First-principles data

Q: What does HSE06 give for Pd₁₃Cu₃ (#38)?
A: The electronic density of states near the Fermi level (within about 0.4 eV) is 0.873 states/eV per atom.

Q: What does PET-OMat-S (machine-learned potential) give for the (112̄0) surface plane of Mn₃Fe₃Co (#160) (4.9 Å film) (remark: not the ground state)?
A: The surface energy σ is 2.7 J/m^2.

Task: estimate the HSE06 result for the (100) surface plane of cobalt phosphosulfide (CoPS) (#31) (13.4 Å film).
Answer: calculated minimum direct energy gap 0.606 eV

Q: What does HSE06 give for Y₂CoNiO₆ (#148)?
A: The cell length a is 5.395 angstrom and the lattice constant c is 12.53 angstrom.

Q: What does HLE17 give for a thin (110)-oriented layer of RhPt₄ (about 9 Å thick ({210} on the underlying cubic axes), with Ni for the outermost Pt) (remark: doubtful)?
A: The work function φ is 5.3 eV.

Q: What does PBEsol give for a neutral vacant Y site (next to 4 Sc and 8 Y) in MgY₂Sc (#99) (32-atom cell)?
A: The electronic density of states near the Fermi level (within about 0.4 eV) is 1.415 states/eV per atom.

Q: What does rVV10 give for a sheet of Hf4PtS10 (C2/m) (2 layers)?
A: The ionization potential is 6.4 eV.

Task: estimate the PBEsol result for Cu₃AgCd₂Ge₂Te₈ (#5).
Answer: E_f -0.1 eV per atom

Task: estimate the CHGNet 0.3.0 (machine-learned potential) result for the (112̄0) surface plane of In₂AlN₃ (#164) (9.4 Å film).
Answer: surface energy σ 0.3 J/m^2

Q: What does MACE-MPA-0 (machine-learned potential) give for CaLa2Cu2O6 (I4/mmm) (remark: without LO-TO splitting)?
A: The maximum zone-center phonon frequency (no LO-TO splitting) is 600 cm⁻¹.

Q: What does LDA give for O replacing N in MgLa₄N (#2) (1 in 6) (remark: doubtful: it includes the strain energy of another functional's geometry)?
A: The ΔE_sub is -2.6 eV.

Q: What does PBEsol give for Y substituting for Hf in HfGeO4 (I41/a) (1 in 4)?
A: The total spin magnetic moment of the cell is 1 μB and the maximum local spin moment is 0.088 μB.

Task: estimate the PBEsol result for the (112̄0) surface plane of Al₃B₂As₅ (#160) (7.5 Å film).
Answer: surface energy σ 0.6 J/m^2

Q: What does HSE06 give for a neutral Ca-on-La antisite in CaLaSe₂ (#123) (32-atom cell)?
A: The electronic density of states near the Fermi level (within about 0.4 eV) is 0.259 states/eV per atom.

Q: What does PET-OMat-S (machine-learned potential) give for Cd₃Zn₃Te₂S₂Se₂ (#8)?
A: The Voigt–Reuss–Hill shear modulus is 19.37 GPa, the VRH Young's modulus is 51.04 GPa, the Γ-point frequency of the computational cell's topmost phonon branch is 282.3 cm⁻¹, the enthalpy of mixing ΔH_mix from the Cm end members Cd₃Zn₃S₄Se₂ and Cd₃Zn₃Te₄Se₂ is 19.56 meV atom⁻¹, the ν_VRH is 0.318 and the polycrystalline longitudinal sound velocity is 3.764 km s⁻¹.

Q: What does HSE06 give for Ta₅Ru₆Cu (#71)?
A: The calculated bandgap energy is 0.0 eV.

Task: estimate the N12 result for the (110) surface plane of ordered Cs₀.₅Rb₀.₅Au (#38) (12.1 Å film).
Answer: CBM depth below vacuum 1.9 eV

Q: What does HSE06 give for Ag replacing Sr in Sr₃Al₃Ge₂SbO₁₄ (#150) (1 in 6) (remark: doubtful: it includes the strain energy of another functional's geometry)?
A: The ΔE_sub is 8.5 eV.

Q: What does PBEsol give for the (010) surface plane of CaP₄ (#14) (10.3 Å film)?
A: The CBM depth below vacuum is 3.7 eV.

Q: What does HSE06 give for Ga8P3As3Sb2 (Amm2)?
A: The calculated largest spacing between adjacent energy levels near the Fermi level is 1.064 eV and the calculated E_LUMO − E_HOMO is 1.064 eV.

Q: What does HSE06 give for the (100) surface plane of CrGeO₄ (#109) (9.3 Å film) (remark: doubtful)?
A: The calculated bandgap energy is 0.9 eV.

Q: What does r2SCAN give for Pb replacing Ir in Sc₆IrTe₂ (#157) (1 in 6)?
A: The ΔE_sub is 1.4 eV.

Task: estimate the HSE06 result for the (010) surface plane of V₅Si (#65) (18.3 Å film) (remark: doubtful: it includes the strain energy of another functional's geometry).
Answer: surface energy σ 3.2 J/m^2

Q: What does PBEsol give for As replacing Ge in BaMgAgGe₂ (#119) (1 in 10)?
A: The electronic density of states near the Fermi level (within about 0.4 eV) is 0.265 states/eV per atom.